First-principles data

Calculations on a sheet of Sn2AsPCl2 with DFT-r2SCAN yield a lattice constant a of 4.014 Å, a lattice constant b of 6.946 Å, a mean distance to the nearest neighbour of 2.406 Å and a height between the outermost atoms of 3.528 Å.

When NaNO3 (R-3c) is measured, a = 5.07, c = 16.829 Å (soda niter (calcite type), 298 K, X-ray diffraction) and the density is 2.261 g/cm³ (soda-niter). With DFT-PBEsol, we obtain for nitratine (sodium nitrate) (R-3c) a lattice constant a of 5.118 Å, a lattice constant c of 16.55 Å, a density of 2.257 g/cm³, a mean distance to the nearest neighbour of 1.487 Å, a shortest distance from Na to its first shell of neighbours of 2.404 Å and a longest distance from Na to its first shell of neighbours of 2.404 Å.

With DFT (LDA), we obtain for HfTi3Se8 (P-4m2) (at 1 GPa) a lattice constant a of 4.391 Å, a lattice constant c of 12.71 Å, a density of 6.461 g/cm³ and a mean distance to the nearest neighbour of 2.546 Å.

In the lab, Si (cubic, Fd-3m) at ambient pressure shows a density of 2.33 g/cm³ (298 K). With DFT-PBE, we obtain for simple cubic silicon (at 10 GPa) a lattice constant a of 2.465 Å, a density of 3.112 g/cm³, a mean distance to the nearest neighbour of 2.465 Å and a shortest distance from Si to another atom of 2.465 Å.

Calculations on W2MoS9 (Cmmm) (at 1.5 GPa) with DFT-PBE yield a lattice constant a of 9.047 Å, a lattice constant b of 15.66 Å, a lattice constant c of 4.648 Å, a density of 3.792 g/cm³, a mean distance to the nearest neighbour of 2.330 Å and a shortest distance from S to its first shell of neighbours of 2.324 Å.

With DFT-r2SCAN, we obtain for Si8CGe7 (Amm2) (+1% uniaxial strain along [100]) a lattice constant a of 3.860 Å, a lattice constant b of 15.24 Å, a lattice constant c of 10.74 Å, a density of 3.915 g/cm³, a mean distance to the nearest neighbour of 2.274 Å and a shortest distance from Si to its first shell of neighbours of 1.941 Å.

With DFT-PBE, we obtain for a sheet of HfSnSeS3 a lattice constant a of 7.390 Å, a lattice constant b of 13.05 Å, a mean distance to the nearest neighbour of 2.584 Å, a height between the outermost atoms of 3.272 Å, a shortest distance from Sn to its first shell of neighbours of 2.581 Å and a longest distance from Sn to its first shell of neighbours of 2.683 Å.

With DFT-PBEsol, we obtain for Al4P2BiSb (Pmm2) a lattice constant a of 4.133 Å, a lattice constant b of 8.267 Å, a lattice constant c of 5.864 Å, a density of 4.149 g/cm³, a mean distance to the nearest neighbour of 2.484 Å and a shortest distance from Bi to its first shell of neighbours of 2.669 Å.